crystal & case & method & remark & binding energy Eb of the oxygen 1s level with respect to the vacuum level of the surface without adsorbates (calibrated to one measured line) [eV] & O 1s relative binding energy (substrate line set to zero) [eV] \\
\hline
silanol-terminated α-quartz SiO2(0001) slab (geminal SiOH: 9.7 nm⁻²) & O atom (bonded to O and Si of the surface) of adsorbed atomic O, adsorption density 0.70 nm⁻² & PBEsol ΔSCF on r2SCAN+rVV10 geometries & its lab check passed, but had no case like this; at best metastable, as a reacted form is lower; a bond of the surface opens; less sure, as electrons probably drifted into a level that the hole pulls down & 538.94 & 0.96 \\